Simulation summary

Formula & Symmetry & System & Functional & Remark & ΔE_sub [eV] \\
\hline
monoclinic Cu2B2S3Se & C2 & mercury substitutional on copper (Hg_Cu), 1/8 substitution & r²SCAN+D3(BJ)-ATM & - & 3.0 \\
ScMn3Ni8 & P3m1 & Co substituting for Ni (site 1 of 4), 1 in 24 & r2SCAN & - & 0.0 \\
tetragonal Cu2ZnI4 & I-42m & cadmium substitutional on copper (Cd_Cu), 1/10 substitution & r2SCAN & - & 0.7 \\
tetragonal Ti2TaRu4Al & P4/mmm & palladium substitutional on ruthenium (Pd_Ru), 1/16 substitution & r²SCAN+rVV10 & - & 1.0 \\
ZrI2 & - & S substituting for I (site 1 of 2) in a sheet, 1 in 24 & PBEsol & - & -0.5 \\
trigonal MoSTe & P3m1 & selenium substitutional on sulfur (Se_S) (site 1 of 3), 1/12 substitution & HSE06+D3(BJ) & - & 0.3 \\
monoclinic RbK3Au2P2 & Pm & cesium substitutional on potassium (Cs_K) (site 2 of 3), 1/12 substitution & PBEsol & - & 0.1 \\
monoclinic V6W5Mo & C2/m & niobium substitutional on tungsten (Nb_W) (site 2 of 3), 1/10 substitution & HSE06 & doubtful: it includes the strain energy of another functional's geometry & 0.4 \\